With r²SCAN, we obtain for SrPbBiTaO6 [Cm] (1 + 1 superlattice) (remark: doubtful) a hole effective mass mh* harmonically averaged over directions of 0.740 m0. Calculations on NaTaO3 [Amm2] with PBEsol (remark: doubtful) yield a hole effective mass mh* harmonically averaged over directions of 1.607 m0. With RPBE, we obtain for LiNbO3-type lithium metatantalate (remark: doubtful) a hole effective mass mh* harmonically averaged over directions of 1.891 m0. With PBE, we obtain for ordered HfSi0.5Ge0.5O4 [Cmmm] (2 + 2 superlattice) a hole effective mass mh* harmonically averaged over directions of 1.992 m0. Calculations on ordered Sn0.5Ge0.5Te0.25S0.25Se0.5 [Pm] (2 + 2 superlattice) with MS2 (remark: doubtful: the gap is so narrow that the bands may be inverted) yield a hole effective mass mh* harmonically averaged over directions of 0.341 m0. Calculations on lead dibromide (PbBr2) [P4_2/mnm] with PBEsol yield a hole effective mass mh* harmonically averaged over directions of 0.959 m0. With PBEsol, we obtain for Ta2CuLiO6 [R32] (1 + 1 superlattice) (remark: doubtful) a hole effective mass mh* harmonically averaged over directions of 3.252 m0. With PBEsol, we obtain for ordered Cd0.5Zn0.5Se0.5Te0.5 [P3m1] a hole effective mass mh* harmonically averaged over directions of 0.186 m0. With PBEsol, we obtain for CuAu-ordered GaP0.5As0.5 a hole effective mass mh* harmonically averaged over directions of 0.143 m0, a polycrystalline shear modulus in the Voigt-Reuss-Hill approximation of 47.96 GPa, an E_VRH of 119.1 GPa, an elastic stiffness constant C11 of 149.6 GPa, an elastic stiffness constant C12 of 26.84 GPa and an elastic stiffness constant C13 of 54.46 GPa. With PBE+D3(BJ), we obtain for ordered Cd0.25Mg0.25Zn0.5Se0.5S0.5 [P3m1] (2 + 2 superlattice) a hole effective mass mh* harmonically averaged over directions of 0.373 m0. With r²SCAN, we obtain for SrS2 [I4/mmm] a hole effective mass mh* harmonically averaged over directions of 0.889 m0. With PBEsol, we obtain for ordered Cd0.5Hg0.5S [Pmc2_1] (1 + 1 superlattice) a hole effective mass mh* harmonically averaged over directions of 0.132 m0.